Computed values

Ti₄C₂AsTe in P6̄m2, hexagonal by DFT-r2SCAN => states at the Fermi level 0.43 per eV per atom
CuRh₃Sr₂As₄ in P4̄m2, tetragonal by DFT-r2SCAN => states at the Fermi level 0.54 per eV per atom
RhMg₂Si₂ in P4/mbm, tetragonal by DFT-r2SCAN => states at the Fermi level 0.17 per eV per atom
In₅Au₁₂Si₂ in C2/m, monoclinic by DFT-r2SCAN => states at the Fermi level 0.23 per eV per atom